Ag₃Zn₃Ge₂ (Pmm2, No. 25), neutral Zn-site vacancy (V_Zn) (site 2 of 2), simulation box of 32 atoms | DFT-r2SCAN (remark: doubtful) | N(E) within ~0.4 eV of EF 0.266 states/eV per atom
LaSbTe (P4/nmm), (101) surface, 7.9 Å film | optB88-vdW | ionization potential (IP) 5.2 eV
2H β-GaSe, nanosheet, 3-layer-thick film | PBEsol+D3(BJ) | conduction band minimum below the vacuum level 3.9 eV; vs measured: GaSe (phase not stated): electron affinity = 3.35 eV
SnSiGe₂ (R3m, No. 160), (11-20) face, H-passivated thin film, t = 8.2 Å | DFT-PBEsol | conduction band minimum below the vacuum level 3.5 eV
LiRhAl₂ (Fm-3m, No. 225), neutral Al on the Rh site (Al_Rh), simulation box of 32 atoms | DFT-PBE | N(E) within ~0.4 eV of EF 0.311 states/eV per atom
filled skutterudite NaFe₄Sb₁₂, neutral Sb-site vacancy (V_Sb), 34-atom supercell, elemental reference states | DFT-PBEsol | ΔEf 2.4 eV
ZrTiGe₂Si₂ (F222, No. 22), (110) face, thickness t = 8.8 Å | DFT-PBEsol (remark: doubtful: it includes the strain energy of another functional's geometry) | surface energy σ 2.0 J/m²
MnFeCoSi (F-43m), neutral Co-on-Si antisite, 32-atom cell | DFT-PBEsol | N(E) within ~0.4 eV of EF 0.996 states/eV per atom | spin polarization P close to the Fermi level 19.51 % | net spin magnetic moment per cell 32.35 μ_B | highest spin magnetic moment among all atomic sites 2.341 μ_B